First-principles data

Formula, Symmetry, System, Theory, Remark, Spin-up minus spin-down p occupation in the atom's PAW sphere [electrons]
monoclinic HfO2, P21/c, "Ta–Al defect pair (Ta_Hf–Al_Hf), charge +1, spin 1/2, about C1 symmetry, nucleus: O with 3 Hf at 2.03 to 2.16 Å, 2.76 Å from the atom with the most spin", HSE06, "a lower, rearranged state exists", 0.036
α-Al2O3, -, "vacancy–Y defect pair (V_O–Y_Al), charge +1, spin 1/2, about C1 symmetry, nucleus: O with 4 Al at 1.87 to 1.96 Å, 3.29 Å from the atom with the most spin", HSE06, -, 0.026
monoclinic ZrO2, P21/c, "Rh at the Zr position, charge +1, spin 1, about C1 symmetry, nucleus: O with 1 Rh at 2.08 Å and 3 Zr at 2.18 to 2.32 Å, 2.08 Å from the atom with the most spin", HSE06, -, 0.011
wurtzite AlN, P63mc, "vacancy–Ca defect pair (V_N–Ca_Al), charge +1, spin 1/2, about Cs symmetry, nucleus: N with 4 Al at 1.82 to 1.90 Å, 1.82 Å from the atom with the most spin, mean of 2 alike", HSE06, -, 0.020
hexagonal GeO2, -, "Si–F defect pair (Si_Ge–F_O), charge 0, spin 1/2, about C1 symmetry, nucleus: O with 2 Ge at 1.74 to 1.75 Å, 3.37 Å from the atom with the most spin", HSE06, this charge is never the stable one, 0.002
alpha-quartz SiO2, -, "Li–C defect pair (Li_i–C_Si), charge 0, spin 1/2, about C1 symmetry, nucleus: O with 1 C at 1.40 Å, 1 Si at 1.66 Å and 1 Li at 1.98 Å, 1.4 Å from the atom with the most spin", HSE06, -, 0.048
wurtzite GaN, -, "Mn–Al defect pair (Mn_Ga–Al_Ga), charge 0, spin 2, about Cs symmetry, nucleus: N with 1 Al at 1.87 Å, 2 Ga at 1.94 Å and 1 Mn at 2.02 Å, 2.02 Å from the atom with the most spin", HSE06, -, 0.023